Calculated properties

When chalcopyrite CuBSe2 is calculated with DFT (r2SCAN), the energy offset between the first and second valence bands is 0.23 eV. We ran DFT (r2SCAN) on triclinic BiCuW2O8 (bismuth copper tungsten oxide) (space group P-1) and found that its energy offset between the first and second valence bands is 0.52 eV. When monoclinic Na4GaCl5 (sodium gallium chloride) (space group C2/m) is calculated with DFT (r2SCAN), the energy offset between the first and second valence bands is 1.58 eV. When tetragonal CaThN2 (calcium thorium nitride) (space group I41/amd) is calculated with DFT (r2SCAN), the energy offset between the first and second valence bands is 0.00 eV. We ran r2SCAN+rVV10 on triclinic C3H6LiO7P (space group P-1) and found that its energy offset between the first and second valence bands is 0.01 eV. We ran DFT (r2SCAN) on rhombohedral K1 Lu1 O8 Se2 (space group R-3) and found that its energy offset between the first and second valence bands is 0.00 eV. We ran DFT (r2SCAN) on La3MoN5 (space group I4/mcm) and found that its energy offset between the first and second valence bands is 0.00 eV. When orthorhombic SrSnO3 (space group Pnma) is calculated with DFT (r2SCAN), the energy offset between the first and second valence bands is 0.00 eV. When BaAl4Se7 (space group Pmn21) is calculated with r2SCAN+rVV10, the energy offset between the first and second valence bands is 0.00 eV. We ran DFT (r2SCAN) on monoclinic B2 Ca1 O6 Pb2 (space group C2/m) and found that its energy offset between the first and second valence bands is 0.09 eV. When orthorhombic Ba2BiVO6 (barium bismuth vanadium oxide) (space group Cmc21) is calculated with DFT (r2SCAN), the energy offset between the first and second valence bands is 0.57 eV. When monoclinic Ba9La2S12 (barium lanthanum sulfide) (space group C2/m) is calculated with r2SCAN+rVV10, the energy offset between the first and second valence bands is 0.00 eV.